Calculations on atomic N adsorbed on N/Ti-terminated TiN(100) with rev-vdW-DF2 yield a shortest bond from adsorbate N to surface N of 1.40 Å and a shortest bond from adsorbate N to surface Ti of 2.03 Å.